crystal  case  theory  remark  E_seg relative to a substitutional site in bulk TiSi2 (negative if bound) [eV]
Si_Ti at the (131) twin boundary in C54 TiSi2  substituting on the most open Ti site, one antisite atom per 0.73 nm², with a the shortest axis and c the longest  r²SCAN  not checked against measurements  -1.11